Calculated properties

Task: estimate the HSE06 hybrid DFT result for the Rh_Li× defect in layered LiRhO₂ (No. 166) (relative to the pure elements, supercell of 28 atoms).
Answer: energy of formation 5.53 eV